Q: What does revPBE+D3 give for FeB-type TiB?
A: The net magnetization is 0.00 Bohr magnetons per atom.

Q: What does RPBE give for Cu2NiSn [Fm-3m]?
A: The net magnetization is 0.00 Bohr magnetons per atom.

Q: What does B3LYP give for scacchite (MnCl₂) [R3̄m] (remark: it relaxed far from the starting structure; in its own antiferromagnetic order)?
A: The net magnetization is 0.00 Bohr magnetons per atom.

Q: What does r2SCAN+D3 give for hercynite (Al₂FeO₄) (remark: D3 may have made this false; in its own antiferromagnetic order)?
A: The net magnetization is 0.00 Bohr magnetons per atom.